{"formula": "Pd₃Sb₂S₂", "sg": "#199", "xc": "r2SCAN", "interband ε2 (0.5 eV)": 68, "interband ε2 (0.75 eV)": 57, "interband ε2 (1 eV)": 42, "interband ε2 (1.25 eV)": 36, "interband ε2 (1.5 eV)": 25, "interband ε2 (2 eV)": 17}
{"formula": "Sc₄Ru₂PdIn", "sg": "#166", "xc": "r2SCAN", "nearest neighbours (Sc–Pd) [Å]": 2.74, "nearest neighbours (Sc–Ru) [Å]": 2.80, "nearest neighbours (Sc–In) [Å]": 2.90}
{"formula": "Ni₅AuZn₆", "sg": "#65", "xc": "r2SCAN", "mean Bader charge (Ni) [e]": -0.20, "mean Bader charge (Au) [e]": -0.77, "mean Bader charge (Zn) [e]": 0.29}
{"formula": "BaLaAg2", "sg": "P21/m", "xc": "r2SCAN", "states at the Fermi level per eV per atom of its element (Ba 5d)": 1.02, "states at the Fermi level per eV per atom of its element (La 5d)": 1.58, "states at the Fermi level per eV per atom of its element (La 4f)": 0.14, "states at the Fermi level per eV per atom of its element (Ag 4d)": 0.037}
{"formula": "SrPdCuSb2", "sg": "I-4m2", "xc": "r2SCAN", "states at the Fermi level [per eV per atom]": 0.25}
{"formula": "Sc8Zr", "sg": "Fmm2", "xc": "r2SCAN", "bulk modulus [GPa]": 58}
{"formula": "Zr6AgBi", "sg": "Fmmm", "xc": "r2SCAN", "volume [Å³/atom]": 23}
{"formula": "Ca₂ZnBi₂", "sg": "#14", "xc": "r2SCAN+rVV10", "formation energy [eV/atom]": -0.8}